Computed values

crystal; space group; case; functional; thermoelectric power at 300 K and a carrier density of 1e+18 cm⁻³ [μV/K]; thermoelectric power at 300 K and a carrier density of 1e+19 cm⁻³ [μV/K]; thermoelectric power at 300 K and a carrier density of 1e+20 cm⁻³ [μV/K]; thermoelectric power at 300 K and a carrier density of 1e+21 cm⁻³ [μV/K]
Ca3Si9B36C; R3m, rhombohedral; mobile electrons; r2SCAN + SOC; -484; -287; -108; -26